DFT-r2SCAN gives N on O's site in amorphous In-Ga-Zn oxide (In:Ga:Zn = 1:4:1) (at an O site originally bonded to Ga at 1.80 Å, Ga at 1.81 Å, Ga at 2.03 Å) (remark: a learned potential made the glass; not checked against measurements, and a related check on crystals missed; one site in one model) an O vacancy filling energy relative to ½N2 (q = 0 empty, q = -1 filled, EF at the CBM, negative if exothermic) of 1.04 eV and an O vacancy filling energy relative to ½N2 (q = +2 empty, q = -1 filled, EF at the CBM, negative if exothermic) of -0.47 eV. HISS gives lead incorporated on the hafnium sublattice in baddeleyite-type hafnium dioxide (total magnetic moment 0 μB for q = 0 and 1 μB for q = -1) (remark: one charge is never the lowest (negative U); such barriers missed their lab check, and real ones can be far lower) a ΔEb for e⁻ capture (Marcus), initial charge state 0 of 0.29 eV. ωB97X-D3(BJ) gives the gas-phase conversion of HfF4 to Hf(SiH3)F3 via silylation by Si2H6 with release of SiH3F a Hf-Si distance (new bond, first product) of 2.71 angstrom, a Mayer bond order of the new Hf-Si bond in the first product of 0.93, a Hirshfeld charge q(Hf) in the first product of 0.89 e, a new Si–F bond length in the second product of 1.61 angstrom, a Mayer bond order of the new Si-F bond in the second product of 1.06 and a Si Hirshfeld charge (product 2) of 0.43 e. r2SCAN-D4//ωB97X-D3(BJ) predicts that gaseous Zn(NEt2) (name: (diethylamido)zinc) (remark: not checked against measurements; the ion is at best metastable) has an adiabatic IE of 6.97 eV. optB88-vdW//rev-vdW-DF2 predicts that the reaction Ni(Me-amd)* → Ni* + Me-amd* on Al/Ni-terminated NiAl(110) precovered with 12.8 Al per nm² (0.94 nm² cell, Me-amd: N,N'-dimethylacetamidinate) (remark: the same calculation in rev-vdW-DF2 missed its lab check on clean surfaces' barriers; the surface itself rearranges) has an intrinsic activation energy of the surface step, from the adsorbed reactant of 0.26 eV, a reverse activation energy relative to the separately adsorbed products of 0.61 eV and a transition-state energy relative to that on the clean surface, both referenced to the gas phase of -1.85 eV. RPBE//rev-vdW-DF2 gives the elementary step *NH2 + *O → *NH + *OH on the Si-terminated (011) surface of PtSi (b < a < c setting) (remark: the surface itself rearranges) an activation barrier from reactants adsorbed at infinite separation of 0.46 eV. r2SCAN-D4//PBE0-D3(BJ) predicts that the gas-phase reaction PCl2(NEt2) → PCl2 + NEt2 (remark: not checked against measurements) has a BDE at 298 K of 270.1 kJ/mol. ωB97X-D3(BJ) gives gaseous MoO2Cl2(NHMe2)⁺ (doublet, in loosely held pieces, cation of: dichloro(dimethylamine)dioxomolybdenum) a Hirshfeld charge of the molybdenum atom of 0.91 e, a minimum Hirshfeld charge on a single O atom of -0.33 e, a maximum Hirshfeld partial charge among the O atoms of -0.28 e, a Hirshfeld charge q(Cl) per atom of -0.08 e, a Hirshfeld spin density on Mo of 0.00 and a Hirshfeld spin population per O atom of 0.00. DFT-HSE06 gives nitrogen incorporated on the arsenic sublattice paired with a gallium vacancy defect in cubic gallium(III) arsenide (charge -1, spin 1, about Cs symmetry, nucleus: As with 3 Ga at 2.44 to 2.47 Å, 3.61 Å from the atom with the most spin) an eQV_zz/h at the ⁷⁵As nucleus of 54.6 MHz, an electric field gradient asymmetry parameter of 0.35, a Voronoi atomic spin population ρ of 0.290 electrons, a local s-channel spin population (PAW-sphere projection) of 0.026 electrons, a PAW-sphere p spin population of the atom of 0.143 electrons and a d-projected spin magnetization within the atom's PAW sphere of 0.001 electrons. LAK on r2SCAN geometries gives an O atom (bonded to 1 In and 4 Zn at 1.96 to 2.40 Å) in amorphous InGaZnO4 (cooled at 3 K/ps) (defect-free, quenched sample 5) (remark: such values missed their lab check; a learned potential made the glass) a NQCC C_Q for ¹⁷O of -2.02 MHz. transition-state theory with Eckart tunneling on r2SCAN-D4//ωB97X-D3(BJ) predicts that the gas-phase ligand exchange MoH2Cp2 + AlCl3 → MoHCp2Cl + AlHCl2 (remark: not checked against measurements; the pair may be trapped as a complex) has a log10(k∞/cm³ molecule⁻¹ s⁻¹) at 100 °C of -21.2, a log10(k∞/cm³ molecule⁻¹ s⁻¹) at 200 °C of -18.7, a log10(k∞/cm³ molecule⁻¹ s⁻¹) at 300 °C of -17.7 and a log10(k∞/cm³ molecule⁻¹ s⁻¹) at 400 °C of -17.3. DFT-HSE06 gives arsenic incorporated on the aluminum sublattice in corundum (aluminium oxide) (neutral charge state) a smallest eigenvalue of the on-site force-constant matrix of As of 16.8 eV/Å², an on-site force constant of As along the intermediate principal axis of 18.8 eV/Å² and an on-site spring constant k_max of arsenic in the direction of greatest stiffness of 18.8 eV/Å².